At the r2SCAN+rVV10 level, Bi2Cu2Se5 (P-3m1) shows an enthalpy of formation of -0.28 eV atom⁻¹.